First-principles data

At the DFT-PBE level, lithium aluminum disulfide (#92) shows a volume of 20.9 Å3/atom.
At the DFT (r2SCAN) level, Pt2CuGa4 (#123) shows a volume of 15.6 Å3/atom.
At the DFT (r2SCAN) level, CmTiTa3C5 (#160) shows a volume of 11.8 Å3/atom.
According to r2SCAN+rVV10, TlSnSbO6 (#113) has a volume of 12.6 Å3/atom.